When Ta₄Nb₂W₃ (P-3m1, trigonal) is calculated with DFT-r2SCAN, the unscreened plasma energy of the conduction electrons is 6.95 eV, the minimum unscreened ħω_p over polarizations is 6.42 eV, the lowest plasmon energy is 23.27 eV, the solar absorptance at zero transmittance is 34 %, the daylight transmittance of a 10 nm film is 22 % and the hyperbolic window width is 0.00 eV.